compound	space group	system	functional	computed E_g [eV]
SnGeS4	-	sheet, uniaxial strain of +2% in the sheet plane, transverse to the shortest primitive vector	HSEsol	1.63
SrZnAsF	P4/nmm, tetragonal	with the lattice vectors of SrZnPF	DFT (PBEsol)	0.76